HSE06 run on corundum (alumina), Irᵢ, N↑ − N↓ equivalent to 0 μB at q = +3 and 1 μB at q = +2, higher-lying local minimum at q = +2 (remark: the same atoms are lower as another defect; such values missed their lab check) finished: emission width at 0 K (hole capture at charge +2) = 0.80 eV
DD-r2SCAN run on α-gallium nitride, V_N-Sc_Ga complex, overall spin moment 1 μB when the defect charge is 0, 2 μB when it is -1 (remark: the spin is unsure; such values missed their lab check) finished: emission width at 0 K (hole capture at charge -1) = 0.38 eV
DD-r2SCAN run on monoclinic hafnium oxide [P2₁/c], Hᵢ-N_O complex, 3-fold Hf-coordinated O site, mean distance 2.08 Å, total magnetic moment 1 μB for q = +3 and 0 μB for q = +2, metastable configuration for q = +2 (remark: one charge is never the lowest (negative U); it has rearranged away from the named sites; the pair isn't bound at some charges; such values missed their lab check) finished: emission width at 0 K (electron capture at charge +3) = 0.46 eV
HSE06 run on zinc-blende SiGe [F-43m], Fᵢ-V_Si complex, ordered compound, not a random alloy, M_tot(q = 0) = 1 μB, M_tot(q = -1) = 2 μB (remark: the same atoms are lower as another defect; the spin is unsure; such values missed their lab check) finished: emission width at 0 K (electron capture at charge 0) = 0.10 eV, emission width at 0 K (hole capture at charge -1) = 0.09 eV
HISS run on 4H-silicon carbide [P6₃mc], V_C-Ga_Si complex, on a hexagonal Si lattice site and a quasi-cubic C lattice site, total spin moment 0 μB in the +1 charge state and 1 μB in the 0 charge state (remark: such values missed their lab check) finished: emission width at 0 K (electron capture at charge +1) = 0.38 eV, emission width at 0 K (hole capture at charge 0) = 0.42 eV
r²SCAN run on monoclinic gallium oxide, Pt_Ga, 6-fold O-coordinated Ga site, mean distance 2.00 Å, total magnetic moment 1 μB for q = 0 and 0 μB for q = -1 (remark: one charge would lose its carrier to a band; the host also self-traps holes; such values missed their lab check) finished: emission width at 0 K (hole capture at charge -1) = 0.54 eV
HSE06 run on β-silicon nitride [P6₃/m], Pd_Si, overall spin moment 3 μB when the defect charge is -1, 2 μB when it is -2 (remark: the spin is unsure; such values missed their lab check) finished: emission width at 0 K (electron capture at charge -1) = 0.47 eV, emission width at 0 K (hole capture at charge -2) = 0.48 eV
DD-r2SCAN run on cubic BAs [F-43m], Co on B's site, net spin 2 μB at charge 0 and 3 μB at charge -1 (remark: such values missed their lab check) finished: emission width at 0 K (electron capture at charge 0) = 0.11 eV, emission width at 0 K (hole capture at charge -1) = 0.09 eV
DD-r2SCAN run on c-silicon, In_Si-Au_Si complex, overall spin moment 2 μB when the defect charge is 0, 1 μB when it is -1 (remark: the spin is unsure; such values missed their lab check) finished: emission width at 0 K (electron capture at charge 0) = 0.10 eV, emission width at 0 K (hole capture at charge -1) = 0.10 eV
r²SCAN run on α-germanium, Hᵢ-Sn_Ge complex, overall spin moment 1 μB when the defect charge is 0, 0 μB when it is -1 (remark: one charge is never the lowest (negative U); such values missed their lab check) finished: emission width at 0 K (electron capture at charge 0) = 0.08 eV
HISS run on α-quartz silica [P3₂21], Irᵢ, overall spin moment 1 μB when the defect charge is 0, 0 μB when it is -1 (remark: such values missed their lab check) finished: emission width at 0 K (electron capture at charge 0) = 0.52 eV, emission width at 0 K (hole capture at charge -1) = 0.54 eV
HISS run on baddeleyite (zirconia), Co_Zr, overall spin moment 4 μB when the defect charge is -1, 3 μB when it is -2 (remark: the host also self-traps holes; such values missed their lab check) finished: emission width at 0 K (hole capture at charge -2) = 0.54 eV
HSE06 run on wurtzite AlN [P63mc], vacancy of N, net spin 1 μB at charge 0 and 0 μB at charge -1 (remark: the spin is unsure; such values missed their lab check) finished: emission width at 0 K (hole capture at charge -1) = 0.55 eV
DD-r2SCAN run on B4 zinc oxide, Pd_Zn, overall spin moment 2 μB when the defect charge is 0, 1 μB when it is -1 (remark: such values missed their lab check) finished: emission width at 0 K (hole capture at charge -1) = 0.41 eV
DD-r2SCAN run on diamond (carbon), Be_C, overall spin moment 3 μB when the defect charge is +1, 2 μB when it is 0 (remark: the spin is unsure; such values missed their lab check) finished: emission width at 0 K (electron capture at charge +1) = 0.46 eV
HSE06 run on monoclinic InGaZnO₄ (IGZO) [P2/m], V_O-V_O complex, cation-ordered structure, O site coordinated by 2 Ga + 2 Zn (mean distance 1.99 Å) and O site coordinated by 2 Ga + 2 Zn (mean distance 1.99 Å), total magnetic moment 1 μB for q = +1 and 0 μB for q = 0, metastable configuration at q = +1 (remark: one charge is never the lowest (negative U); such values missed their lab check) finished: emission width at 0 K (hole capture at charge 0) = 0.40 eV